Simulation summary

With r2SCAN+rVV10, we obtain for a surface Al atom (bonded to 6 Ru and 3 Al, and to Cl of the adsorbate; level with the adsorbate-free surface's top heavy atom; one of 2 alike) beside reacted Cl2 (split into 2 × Cl (on Al and Ru)) on clean RuAl(110) (surface coverage 1.00 nm⁻²) (remark: other products may be lower) a distance from Al to its nearest bonded Ru neighbour of 2.53 angstrom, a length of the longest aluminum–ruthenium bond of 2.72 angstrom, a smallest bonded Al–Al distance of 2.89 angstrom, an Al-Al bond length (max) of 3.00 angstrom and an Al–Cl bond length to the adsorbate of 2.38 angstrom.